At the r²SCAN level, Co$_{13}$Ga$_9$ [C2/m] shows an average volume per atom of 12.2 Å3/atom. At the r²SCAN level, SrPt$_2$Ga$_4$ [Pnma] shows an average volume per atom of 18.3 Å3/atom. According to r²SCAN, Y$_3$Sc$_2$Cu$_3$ [Immm] has an average volume per atom of 21.8 Å3/atom. According to r²SCAN, CoPtSn$_4$ [P4/mmm] has an average volume per atom of 20.9 Å3/atom.